First-principles data

NiZnAs [#216], silver replacing nickel, on 1 of 8 sublattice sites; SCAN; density of states within about 0.4 eV of the Fermi level 0.339 states/eV per atom
Y2FeGa6 [Fm-3m]; WC; magnetic moment 0.19 μB per atom